When tetrakis(ethylmethylamido)hafnium adsorbed on a full inhibitor layer of butanethiol (bound by BuSH + OH* → C4H9S* + H2O; 3.3 per nm²) on amorphous HfO₂ film surface with an areal OH density of 6.7/nm² (1.19 nm² supercell, gas pressure 10 Pa) is calculated with transition-state theory on ωB97M-V//r2SCAN+rVV10 (remark: not checked against measurements; one patch of a glass that a learned potential made; with estimated vibrations), the log₁₀ of the equilibrium fractional surface coverage of the undissociated molecule at 250 °C, reactions excluded is -8.0.